Calculated properties

ferroelectric LiNbO3, Ni replacing Nb
functional: HSE06 hybrid DFT
remark: a further charge may be stable; the carriers may be the host's own; a charge may not be stable; this method missed its lab check
highest stable charge: 3 e

ordered Mg0.75Cd0.25Te (space group P-43m), Pb replacing Mg, alloy with an ordered atomic arrangement
functional: DD-RSH-CAM
remark: a further charge may be stable
highest stable charge: 2 e
lowest stable charge: 0.00 e

CdTe, K at an interstitial site
functional: DD-RSH-CAM
remark: a lower state may be missing; this method missed its lab check
highest stable charge: 1 e
lowest stable charge: 0.00 e